Calculated properties

Formula & Space group & Functional & Bulk modulus B [GPa] \\
\hline
Ag2BeHfSeTe3 & P1, triclinic & PET-OMAD-S (machine-learned potential) & 50 \\
Bi2Sb2S2Te3Se & Cm & SevenNet-0+D3(BJ) (machine-learned potential) & 37 \\
Hf$_3$ScAg$_4$ & I4mm & MACE-MPA-0 (machine-learned potential) & 112 \\
Ti$_2$Ru$_3$PtAl$_2$ & I-4m2 & PET-MAD-S 1.6 (machine-learned potential) & 195 \\
SrSn$_2$SbAs & C2/m & PET-OMAD-S (machine-learned potential) & 39 \\
Na2ZnHfSeS3 & Cm & PBEsol & 31 \\
Y$_2$SiSe & R-3m & PBEsol & 73 \\
Zr3Rh2NiGa3 & P-62m & PBEsol & 164 \\
YRb2KI6 & R-3 & PBEsol & 10 \\
Ti$_2$ZnAl$_3$ & P6$_3$/mmc & PBEsol & 120 \\
SrSn$_2$Bi & P4/mmm & PBEsol & 46 \\
Al$_5$GaTe$_6$ & Cm & rVV10 & 24 \\
ZnIn2Se4 & R3m & vdW-DF-cx & 49 \\
Hg$_4$Se$_3$Te & Amm2 & LDA & 54 \\
CdLaAg$_2$ & R-3m & PET-OMAD-S (machine-learned potential) & 59 \\
Ca3Al4Sn2 & P-62m & MACE-MPA-0 (machine-learned potential) & 46 \\
Zn$_2$SiGePAs$_3$ & P1 & MACE-MPA-0+D3(BJ) (machine-learned potential) & 81 \\
HgBeMg2Te4 & P-42m & MACE-MPA-0 (machine-learned potential) & 39 \\
NaTaOCl$_4$ & C2 & MACE-MPA-0+D3(BJ) (machine-learned potential) & 24 \\
La3Y3InGa2Ge3 & C2 & MACE-MPA-0 (machine-learned potential) & 59 \\
Ag$_2$ZnSiS$_2$Se$_2$ & C2 & MACE-MPA-0 (machine-learned potential) & 51 \\
Mo$_4$CoP & I422 & PBEsol & 288 \\
Sc$_2$MgSi$_2$ & P4/mbm & MACE-MPA-0 (machine-learned potential) & 92 \\
MgScCu & I4mm & HSE06 & 60 \\
YOsH$_6$ & R-3m & PBEsol & 81 \\
WRh$_3$ & Pm-3m & PBEsol & 319 \\
AgGaSTe & Cc & PBEsol & 58 \\
AgAuIn$_4$ & P4/mmm & PBEsol & 61 \\
ScClIBr & C2 & PET-MAD-S 1.6+D3(BJ) (machine-learned potential) & 12 \\
Co$_4$Ni$_5$PtCu$_2$ & I4/mmm & PBEsol & 225 \\
Ga$_2$B$_2$AsBi$_3$ & C2 & PBEsol & 65 \\
Ba$_2$YZrO$_6$ & C2/m & HSE06 & 121 \\